{"compound": "IrMoO6", "space_group": "P21/c", "method": "DFT-r2SCAN", "ΔE_f [eV atom⁻¹]": -1.27}
{"compound": "(102)-oriented Au4O5Sb2 surface", "space_group": "Pnna", "method": "DFT-r2SCAN", "γ_surf [J/m²]": 0.36}
{"compound": "(11-20)-oriented Au5Ca3 surface", "space_group": "P-62m", "method": "DFT-r2SCAN", "γ_surf [J/m²]": 0.87}
{"compound": "(011)-oriented C4S6 surface", "space_group": "P21/c", "method": "r2SCAN+rVV10", "γ_surf [J/m²]": 0.21}
{"compound": "As2Ba2Ca", "space_group": "Cmcm", "method": "r2SCAN+rVV10", "volume per atom [Å^3/atom]": 35.1}
{"compound": "(123)-oriented Ag8La7O16Sc surface", "space_group": "P-1", "method": "DFT-r2SCAN", "γ_surf [J/m²]": 0.55}
{"compound": "KMgBi", "space_group": "P4/nmm", "system": "(001) surface", "method": "RPBE", "remark": "relaxed again to a volume 10% larger than its try's", "RPBE-calculated hydrogen adsorption energy ΔE_H* [eV]": 1.30}
{"compound": "Cu6Ge", "space_group": "R-3m", "system": "(11-20) surface", "method": "DFT-r2SCAN", "γ_surf [J/m²]": 1.32}